Simulation summary

r²SCAN gives Gd3Y13O24 (P1) a K/μ of 2.28, a speed of longitudinal sound waves of 6.49 km s⁻¹, a vt of 3.41 km s⁻¹, an average speed of sound of 3.82 km s⁻¹, a Debye characteristic temperature of 460 K and a lower limit of lattice thermal conductivity of 1.2 W/m·K.
r2SCAN+U gives CaCoTe2O8 (Cmmm) an average electron effective mass of 0.44 mₑ.